Within PBEsol, AuPd4In (P3m1) is found to have a computed band gap of 0.0 eV.
Ca₂MgN₂ (C2/m) ((001) biaxial strain, ε = -1%) was studied in r2SCANh, where its computed smallest direct gap equals 1.276 eV.
MnFeZn₄ (P4/mmm) was studied in LDA, where its net moment equals 0.8 μB per atom.
B₇N₄Sb₃ (I4̄m2) was studied in SCAN+rVV10, where its density of states within about 0.4 eV of the Fermi level equals 0.186 states/eV per atom.
Within HSE06+D3(BJ), CdSn₃O₄ (Amm2) ((001) biaxial strain, ε = +2%) (remark: doubtful) is found to have a computed band gap of 0.7 eV.
Na₃In₂GaO₆ (C2/m) (lattice parameters set to Ag₃In₂GaO₆ values) was studied in HSE06, where its computed smallest direct gap equals 2.437 eV.
LiInTe₂ (P3̄m1) (+0.75% strain applied along the [112̄0] axis) was studied in MS1, where its volume equals 27 Å³ per atom.
GaAlInBP₄ (Pm) was studied in LDA, where its volume equals 18 Å³ per atom.
Within DSH, LaGaIn₂O₆ (R3̄) is found to have a computed band gap of 5.4 eV.
Within r2SCAN, BaIrRhB₂ (I4̄m2) is found to have a resistivity at 300 K of 33 μΩ cm.
Rb₂TaNbS₆ (Imm2) was studied in r2SCAN, where its static permittivity equals 11.
Li₆NBr₃ (P3̄m1) (lattice parameters set to Li₆NCl₃ values) was studied in HSE06, where its mean distance to the nearest neighbour equals 2.244 Å and its mean distance from the Br site to its 6 nearest neighbours equals 2.551 Å.
Within PET-MAD-S 1.6 (machine-learned potential), Zn₂Hg₄Se₅Te (P3m1) ((101̄0) biaxial strain, ε = +1%) is found to have an energy relative to the unstrained cell of 1.331 meV/atom and a mean in-plane stress, positive in tension of 0.750 GPa.
Within PBEsol, Ga₅PAs₃Sb (Imm2) is found to have a transverse speed of sound in a polycrystal of 2.823 km/s and an elastic Debye temperature of 326.9 K.
Within LDA, Cr3Si-type Mo₃Si is found to have a density of states within about 0.2 eV of the Fermi level of 0.493 states/eV per atom.
Within OFR2, PdZn₃N (Pm3̄m) is found to have an energy of formation of 0.1 eV per atom.